First-principles data

ordered In0.8Al0.2N [No. 160] | LDA | E_f: -0.57 eV/atom
gold(III) selenide [No. 43] | SevenNet-l3i5 (machine-learned potential) | E_f: -0.03 eV/atom